DFT results

With HSE06 on r2SCAN geometries, we obtain for an O atom (bonded to 1 Ga and 2 Zn; 3.30 Å from the defect) at an O vacancy with one H 3.4 Å away (charge -1; as H on metal; the missing O was bonded to 1 Ga and 3 Zn; the metals nearest to the vacant site are Zn at 1.5 Å, Ga at 1.6 Å, Zn at 2.8 Å, Zn at 3.3 Å and Zn at 3.4 Å) in amorphous indium gallium zinc oxide with an atomic ratio of In:Ga:Zn = 1:1:2 (remark: such values missed their lab check; a learned potential made the glass; metals trap two of the electrons, and in HSE06 such forms are almost never as stable as charge +1) a ¹⁷O quadrupolar coupling constant C_Q of 5.37 MHz. Calculations on an O atom (bonded to 3 In and 1 Zn at 1.95 to 2.28 Å) in amorphous In-Zn-O with In:Zn = 2:1 (defect-free, quenched sample 3) with HSE06 on r2SCAN geometries (remark: such values missed their lab check; a learned potential made the glass) yield a ¹⁷O quadrupolar coupling constant C_Q of -1.23 MHz. With HSE06 on r2SCAN geometries, we obtain for an O atom (bonded to 4 In at 2.09 to 2.25 Å) (the higher in coupling of 2 such) in amorphous In-Ga oxide (In:Ga = 3:1) (defect-free, quenched sample 8) (remark: such values missed their lab check; a learned potential made the glass) a ¹⁷O quadrupolar coupling constant C_Q of -1.68 MHz. Calculations on an O atom (bonded to 2 In and 1 Ga at 1.91 to 2.15 Å) in InGaZnO4 quenched into the amorphous state at 3 K ps⁻¹ (defect-free, quenched sample 6) with HSE06 on r2SCAN geometries (remark: such values missed their lab check; a learned potential made the glass) yield a ¹⁷O quadrupolar coupling constant C_Q of 4.14 MHz. With DFT (r2SCAN), we obtain for an O atom (bonded to 1 In and 2 Ga at 1.78 to 2.15 Å) in amorphous indium gallium zinc oxide with an atomic ratio of In:Ga:Zn = 1:4:1 (defect-free, quenched sample 4) (remark: such values missed their lab check; a learned potential made the glass) a ¹⁷O quadrupolar coupling constant C_Q of 5.16 MHz and an EFG tensor asymmetry of 0.71. Calculations on an O atom (bonded to 3 In; 3.15 Å from the defect) at an O vacancy (charge +2; the missing O was bonded to 4 In; nearest metals In at 2.2 Å, In at 2.5 Å, In at 2.5 Å, In at 2.6 Å and In at 3.1 Å) in amorphous indium gallium zinc oxide with an atomic ratio of In:Ga:Zn = 4:1:1 with DFT (r2SCAN) (remark: such values missed their lab check; a learned potential made the glass) yield a ¹⁷O quadrupolar coupling constant C_Q of 4.21 MHz and an EFG tensor asymmetry of 0.35. With DFT (r2SCAN), we obtain for an O atom (bonded to 2 Ga and 1 Zn; 2.74 Å from the defect) at interstitial H (charge -1; as H on metal; nearest metals Zn at 1.6 Å, Zn at 1.7 Å, Ga at 2.8 Å, Ga at 3.3 Å and Zn at 3.4 Å) in amorphous Ga-Zn-O with Ga:Zn = 1:1 (remark: such values missed their lab check; a learned potential made the glass; usually not the lowest form at this charge; includes a lasting rearrangement of the glass) a ¹⁷O quadrupolar coupling constant C_Q of 3.72 MHz and an EFG tensor asymmetry of 0.70. Calculations on an O atom (bonded to 4 Zn; 3.84 Å from the defect) at interstitial H (charge -1; as a hydroxyl; nearest metals Zn at 2.5 Å, Zn at 2.5 Å, Zn at 2.6 Å, Zn at 2.7 Å and In at 2.9 Å) in amorphous In-Zn-O with In:Zn = 1:5 with HSE06 on r2SCAN geometries (remark: such values missed their lab check; a learned potential made the glass; it may ionize in a larger cell; metals trap two of the electrons, and in HSE06 such forms are almost never as stable as charge +1; includes a lasting rearrangement of the glass) yield a ¹⁷O quadrupolar coupling constant C_Q of 3.06 MHz.